Calculated properties

| formula | space group | case | theory | remark | result |
|---|---|---|---|---|---|
| otherwise H-covered Si(110) | - | band of the antisymmetric Si-H stretch of SiH3 bonded to Si (one mode per cell) at the reacting site after the step SiH3Cl(g) → SiH3* + Cl* (at two bonded surface atoms (bare Si and bare Si)), 1.3 nm² cell | rev-vdW-DF2 | the product may have lower forms | avg. bond length (stretching bonds) 1.497 Å |
| pseudomorphic Nb film on Ti(0001) | - | - | r2SCAN+rVV10 | this method missed its lab check on wetting; the slab's magnetism may be an artefact | per-atom energy of deposited monolayer 1 relative to the unstrained bulk metal (negative if the film wets the substrate) 0.33 eV; energy cost per atom of growing monolayer 2 from strain-free bulk metal 0.10 eV; energy cost per atom of growing monolayer 3 from strain-free bulk metal 0.12 eV; surface energy change Δγ at 1 ML, with the film metal referenced to its bulk 0.71 J/m²; energy released per atom on forming the first monolayer from free gas-phase atoms (positive if exothermic) 6.43 eV; subsurface burial energy of the first monolayer, per atom (negative if burial is favored) -0.15 eV |
| polar orthorhombic (Pca21) ZrO2 with Si on 6.25% of the cation sites | - | Zr30Si2O64 SQS (one configuration), (001) film strained biaxially by -2%, collective polarization reversal, anions crossing the cation planes, Pbcm-mediated | r2SCAN+rVV10 | - | volume per cation site (TS) 32.76 Å3; calculated band gap Eg (at the transition state) 4.3 eV |
| gas-phase oxidative addition MoCp2 + Si2H6 → Mo(SiH3)2Cp2 | - | - | r2SCAN-D4//ωB97X-D3(BJ) | the same calculation in ωB97M-V missed its lab check on activation energies | Δ‡H at 298 K (triplet PES, referenced to separated reactants) 30.9 kJ mol⁻¹ |
| baddeleyite-type HfO2 | - | nitrogen–fluorine defect pair (N_i–F_O), lowest formation energy configuration for each q | hybrid DFT (HSE06) | the pair may not be bound; the supercell may bias an open shell's anisotropy; not checked against measurements | lowest of the three principal elastic dipole components, charge +3, Fermi level pinned to the VBM (positive = lattice dilation) 2.6 eV; middle eigenvalue of the elastic dipole tensor, charge state +3, EF at the valence band maximum (positive for lattice expansion) 13.0 eV; largest principal value of the elastic dipole tensor in charge state +3 with the Fermi level at the VBM (positive for lattice expansion) 15.1 eV |
| adsorbed IrO3 on Ir(111) | - | - | detailed balance with unit sticking on r2SCAN+rVV10//rev-vdW-DF2 | the same calculation in rev-vdW-DF2 missed its lab check on binding energies | log10(k_des/s⁻¹) at 200 °C -19.6; log10(k_des/s⁻¹) at 300 °C -13.1; log10(k_des/s⁻¹) at 400 °C -8.6 |
| CoSi2 | Fm-3m, cubic | Si-rich by 0.2 at.% | RPBE + transition-state theory with r2SCAN vibrations | the same calculation in r2SCAN missed its lab check on diffusion in compounds; a lower path may exist | -d ln D/d(1/kBT) at 300 °C, D being the net-transport (not tracer) diffusivity of Si 2.30 eV |
| gas-phase reaction [Ti(NHMe)4]2 → 2 Ti(NHMe)4 | - | - | a collision-limit estimate on PBE0-D3(BJ) | not checked against measurements | log10 k∞ (s⁻¹), upper bound, 200 °C 11.8 |
| transition state of the gas-phase ligand exchange Cu(hfac)(vtms) + AlH3 → CuH(vtms) + AlH2(hfac) | - | singlet path, step 2 of 2; hfac: hexafluoroacetylacetonate, vtms: vinyltrimethylsilane, SiC5H12 | ωB97X-D3(BJ) | - | d(Cu–O) for the bond broken by the reaction 2.75 Å; Mayer bond index of the Cu-O bond that the reaction cleaves 0.00; d(Al–H) for the bond broken by the reaction 1.74 Å; Mayer bond index of the Al-H bond that the reaction cleaves 0.51; Cu–H separation for the bond created by the reaction 1.69 Å; Cu–H Mayer BO (bond made in the reaction) 0.43 |
| IrAl | Pm-3m | free-standing 4.02 nm thick (110) film, 19 atomic layers | DFT (r2SCAN) | - | g(EF), electronic density of states per atom at the Fermi level 0.202 states/(eV atom) |
| ZrCl3(NSi2H6)⁻(g) → ZrCl3(g) + NSi2H6⁻(g) | - | - | ωB97M-V//ωB97X-D3(BJ) | not checked against measurements | dissociation energy D_0 3.07 eV |
| 3C-CSi | F-43m, cubic | carbon-site phosphorus (P_C), charge state +1, free-carrier scattering neglected, defect concentration 1 × 10²⁰ cm⁻³, T = 300 K, RTA | r2SCAN + T-matrix and Boltzmann transport | this method missed its lab check on dopants that give free carriers; the defect's scattering is probably a little low; may not be converged in the phonon mesh | phonon frequency at 50% cumulative lattice thermal conductivity 3.8 THz; phonon mean free path at 50% cumulative thermal conductivity 1000 nm |
| gaseous Ni(CO)2(PMe3) | - | name: dicarbonyl(trimethylphosphine)nickel | binary-encounter-Bethe (BEB) theory on Hartree-Fock orbitals with an ωB97M-V threshold | not checked against measurements; its ionization threshold is unsure; Hartree-Fock's electronic state may differ from DFT's | total ionization cross section at an incident electron energy of 50 eV 17.2 Å²; total ionization cross section at an incident electron energy of 70 eV 19.1 Å²; total ionization cross section at an incident electron energy of 100 eV 19.4 Å²; total ionization cross section at an incident electron energy of 200 eV 16.7 Å²; total ionization cross section at an incident electron energy of 500 eV 10.5 Å²; total ionization cross section at an incident electron energy of 1000 eV 6.61 Å² |
| bare β-Si3N4 (0001) surface | - | surface N atom (bonded to H and 2 Si; 0.3 Å below the adsorbate-free surface's top heavy atom) beside reacted SiMe3Cl (split into C3H8Si (on N and Si), H (on N) and Cl (on Si)), θ = 0.67 nm⁻² | HSE06 ΔSCF on r2SCAN+rVV10 geometries | its lab check passed, but had no case like this; the surface is metastable, as it has a lower form; other products may be lower | N 1s core-level binding energy (CLBE, from the surface's pre-adsorption vacuum level, aligned to one measured peak) 404.27 eV; XPS chemical shift of N 1s from the substrate component 1.61 eV |
| one Li atom on free-standing monolayer 1H-MoTe2 with one Te vacancy in the upper face | - | - | HSE06+rVV10 on r2SCAN+rVV10 geometries | not checked against measurements | ΔE‡ for downward passage through the sheet, relative to the landing site on the upper face 2.31 eV; bottom-to-top penetration barrier (Eb) from the as-landed adsorbed state 1.79 eV |
| surface-bound SiCl on silicon-terminated tetragonal WSi2(112) | - | - | rev-vdW-DF2 | - | shortest Si(adsorbate)–Si(surface) bond length 2.29 Å; minimum bond length from adsorbed-species silicon to surface tungsten 2.51 Å; Si–Cl bond length in the adsorbate 2.07 Å |
| intermediate in the aqueous oxidation of the Ge-H bond of Ge(SiH3)2F-H (a cluster model of SiGe) by HO2⁻ | - | 3 further explicit waters, etchant at 1 mol/L, multistep oxidation; at this point: adduct | ωB97M-V/SMD//B3LYP-D4 | - | Wiberg bond order (WBO) of the germanium–hydrogen bond to the leaving group 0.92; IAO-derived charge of the germanium center 0.51 e; IAO partial charge of the leaving hydrogen atom -0.10 e; Wiberg bond index (WBI) for the new Ge-O bond 0.46 |
| Cu65O35 in amorphous form | - | quenched from the melt | r2SCAN on PBEsol geometries | a learned potential made the glass | electronic DOS N(εF) per atom 0.54 states/(eV atom) |
| gaseous NbI | - | name: niobium monoiodide | r2SCAN-D4//ωB97X-D3(BJ) | not checked against measurements | IP_vert 7.11 eV; adiabatic ionisation potential (AIP) 7.10 eV |
| amorphous Ga2O3 | - | Ga atom (neighbours O at 1.83, 1.87 and 1.91 Å; H at 1.54 Å; nearest metal Ga at 3.10 Å; 1.54 Å from the defect) at interstitial H (charge -1; as H on metal; nearest metals Ga at 1.5 Å, Ga at 1.9 Å, Ga at 2.9 Å, Ga at 3.2 Å and Ga at 3.3 Å) | LAK on r2SCAN geometries | such values missed their lab check; a learned potential made the glass; usually not the lowest form at this charge | C_Q (e²qQ/h) of ⁷¹Ga 25.5 MHz; quadrupolar asymmetry 0.48 |
| N diffusion toward the bulk at the Al-terminated Al3Ta(110) surface | - | 1.4 N atoms/nm², from the lowest-energy site within 2.15 Å below the surface to the lowest-energy site at a depth of 2.15–4.3 Å | BEEF-vdW on rescaled rev-vdW-DF2 geometries | not checked against measurements | energy barrier for the entire pathway, neglecting zero-point vibrational energy 1.18 eV |
| SnS-type phase of monolayer SnS | - | biaxially strained by -1%, initialized in a polar state and then relaxed | DFT-LDA | not checked against measurements; it has no polar well | lattice parameter (armchair) 3.988 Å; zigzag lattice parameter azz 3.961 Å; out-of-plane distance Δz between the two surface atomic planes 2.97 Å; polar displacement of the metal atoms along the armchair direction 0.052 Å; 2D normal stress along the armchair axis (tension positive, compression negative) -0.30 N/m; 2D normal stress along the zigzag axis (tension positive, compression negative) -0.44 N/m |
| zinc-blende CdS | - | carbon interstitial (C_i) | DFT (r2SCAN) | the spin is unsure; a lower state may be missing | local magnetic moment on the C atom in charge state 0, within its PAW sphere 0.62 Bohr magnetons |
| amorphous mixed oxide of indium, gallium and zinc in the atomic proportions 3:1:2 | - | O atom (bonded to 2 In and 2 Ga; to 2 In and 1 Ga without the defect; 2.31 Å from the defect) at an O vacancy (charge +2; the missing O was bonded to 1 In, 2 Ga and 1 Zn; nearest metals Zn at 2.0 Å, In at 2.1 Å, Ga at 2.2 Å, Ga at 2.3 Å and In at 3.7 Å) | DFT (r2SCAN) | such values missed their lab check; a learned potential made the glass; includes a lasting rearrangement of the glass | ¹⁷O QCC (C_Q) 4.91 MHz; quadrupolar asymmetry 0.16 |
| gaseous FeCpH(CO) | - | name: carbonyl(cyclopentadienyl)hydridoiron | B2GP-PLYP-D3(BJ)//ωB97X-D3(BJ) | not checked against measurements | ionization energy (adiabatic, cation rearranged) 6.91 eV |
| ZB GaN containing 12.5% zinc and 12.5% silicon (cation basis) | - | unstressed, disorder represented by a single Ga36Zn6Si6N48 quasirandom cell | r2SCAN+rVV10 | - | ECN(N) 3.8; mean bond distance of N to its bonded neighbours 1.912 Å |
| reaction TiCpCl3* + H* → TiCl3* + CpH* on Al-terminated Al3Ti(110) | - | - | harmonic transition-state theory on optB88-vdW//rev-vdW-DF2 | the same calculation in rev-vdW-DF2 missed its lab check on barriers; the path may rise further; only an estimate, as no saddle converged | log10 of the reverse rate coefficient in s⁻¹ per surface site at 300 °C, for unit coverages of the reacting species 11.9 |
| B-O5Ta2 | - | lithium interstitial (Li_i) | DFT (r2SCAN) | - | net atomic charge of Li from Bader analysis, defect charge state +1 0.89 e |
| an isolated pair of neutral O and Cd atoms | - | lowest electronic state found, positive if the Cd end is positive | scalar-relativistic r2SCAN | - | dipole moment with the atoms 0.5 Å apart -0.73 D; dipole moment with the atoms 0.6 Å apart -1.37 D; dipole moment with the atoms 0.7 Å apart -1.88 D; dipole moment with the atoms 0.8 Å apart -1.97 D; dipole moment with the atoms 0.9 Å apart -1.61 D; dipole moment with the atoms 1 Å apart -0.86 D |
| a 6-atom Rh cluster on bare TiN(100) | - | lowest flat-lying form | r2SCAN+rVV10 | - | smallest Rh-Rh separation within the cluster 2.52 Å; shortest interatomic distance to N in the surface 1.96 Å; Bader net charge on the supported cluster (positive = electron-deficient) -1.79 e; Hirshfeld net spin population N↑ − N↓ of the cluster 0.0 Bohr magnetons; binding energy of the cluster to the surface, relative to the free cluster in the same frozen geometry (positive if bound) 13.45 eV |
| H-transfer step from adsorbed CH2 to the Ni(111) surface, CH2* → CH* + H* | - | - | rev-vdW-DF2 | not checked against measurements | reaction energy with each species adsorbed separately -0.38 eV |
| amorphous Ga-Zn oxide (Ga:Zn = 1:2) | - | Zn atom (neighbours O at 1.93, 1.94, 2.00 and 2.29 Å; nearest metal Zn at 2.91 Å; 1.99 Å from the defect) at an O vacancy (charge +1; the missing O was bonded to 1 Ga and 3 Zn; nearest metals Ga at 1.6 Å, Zn at 2.0 Å, Zn at 2.2 Å, Zn at 2.3 Å and Zn at 3.2 Å) | LAK on r2SCAN geometries | not checked against measurements; a learned potential made the glass; the isotropic part lacks core polarization; this form is never the stable one in HSE06 | a_iso(⁶⁷Zn) 16.6 MHz; ⁶⁷Zn hyperfine principal value (smallest in magnitude) 12.3 MHz; intermediate-magnitude principal value of the ⁶⁷Zn hyperfine tensor 13.8 MHz; principal ⁶⁷Zn hyperfine coupling constant of largest magnitude 23.8 MHz |